* LuTe$_{2}$Tl (R-3m): r²SCAN+rVV10 bulk modulus 38 GPa